DFT (r2SCAN) run on Cu4InGa (F-43m) finished: unscreened plasma frequency = 6.53 eV, rms electron group velocity at E_F = 9.86 ×10⁵ m/s, bulk resistivity × electron mean free path = 11.9 ×10⁻¹⁶ Ω m²
r2SCAN+rVV10 shifted to the HSE06 gap run on NaRhTe2 (P-3m1) finished: long-wavelength limit of the optical refractive index n_∞ = 3.86, optical permittivity ε_opt = 14.9, optical constant n at 589 nm = 3.65, long-wavelength birefringence = 0.789, birefringence at 589 nm = 1.319, direct-transition absorption onset at α = 1 × 10⁴ cm⁻¹ = 1.13 eV
DFT (r2SCAN) run on cubic Zn4P6N12S (I-43m, #217) finished: slope of E_g versus pressure = 47.8 meV/GPa, computed V(dE_g/dV) = -7.90 eV, computed V(∂E_g^dir/∂V) = -8.27 eV, K = 165 GPa
DFT (r2SCAN) run on orthorhombic Ti5Ir6Al (Immm, #71) finished: D(E_F) with spin-orbit interaction = 0.54 per eV per atom, cohesive energy with SOC = 6.42 eV/atom
DFT (r2SCAN) run on MgZr5Ni6 (Immm) finished: real part of the relative permittivity at 633 nm = 2.5, dielectric loss factor ε″ at 633 nm wavelength = 14
DFT (r2SCAN) run on Sr2LaTa3O11 (Immm) finished: slope of E_g versus pressure = 9.3 meV/GPa, computed V(dE_g/dV) = -1.16 eV, computed V(∂E_g^dir/∂V) = -1.42 eV, K = 124 GPa
DFT (r2SCAN) run on BaMg2CoGa (P4/mmm) finished: imaginary dielectric function ε_2 (interband only) at 3 eV = 13, imaginary dielectric function ε_2 (interband only) at 5 eV = 5.7
DFT (r2SCAN) run on tetragonal SrPd2SnSb (P4/nmm, #129) finished: real part of the relative permittivity at 633 nm = -8.9, dielectric loss factor ε″ at 633 nm wavelength = 9.1
DFT (r2SCAN) run on monoclinic Co3ZnB2 (C2/m, #12) finished: V_zz(Zn) = -3.06 ×10²¹ V/m², quadrupole asymmetry parameter for zinc = 0.40, magnitude of C_Q(Zn) = 9.03 MHz, max. NQR freq. (Zn) = 2.63 MHz
DFT (r2SCAN) run on hexagonal MgRh6Bi4 (P-6m2, #187) finished: (ρλ)_max (worst transport axis) = 24.7 ×10⁻¹⁶ Ω m²
r2SCAN+U run on orthorhombic LiMnAlO4 (Imma, #74) finished: average Bader charge of Li = 0.90 e, average Bader charge of Mn = 2.00 e, average Bader charge of Al = 2.58 e, average Bader charge of O = -1.37 e
r2SCAN+rVV10 shifted to the HSE06 gap run on monoclinic K3Y2CrSe6 (C2/m, #12) finished: long-wavelength limit of the optical refractive index n_∞ = 2.40, optical permittivity ε_opt = 5.75, optical constant n at 589 nm = 2.72, long-wavelength birefringence = 0.173, birefringence at 589 nm = 0.355, direct-transition absorption onset at α = 1 × 10⁴ cm⁻¹ = 2.25 eV